Q: What does GGA-PBEsol give for diffusion of the pair of substitutional Cl and a vacancy on Si sites along the (110) twin boundary in MnP-type NiSi (remark: not checked against measurements)?
A: The segregation energy referenced to the identical defect in bulk NiSi (negative values favor segregation) is -1.27 eV.